Computed values

## Pd4Ba2Sb2S (P-3m1)
r²SCAN results
hyperbolic bandwidth: 0.19 eV
CIELAB chroma C*_ab: 16
L*: 69
color coordinate a*: 7
CIELAB b*: 15
lowest principal plasma energy: 0.41 eV